[DFT-PBEsol] tetragonal NiMnCoFe3 (No. 99), biaxial ε∥ = -1.6%, (001) plane: average volume per atom = 11.0 A^3/atom
[DFT-PBEsol] cubic RuMn (No. 221): theoretical density = 10.10 g/cm^3, average nearest-neighbor distance = 2.554 Å, unit cell dimension a = 2.949 Å, mean Ru-site bond distance (CN = 8) = 2.554 Å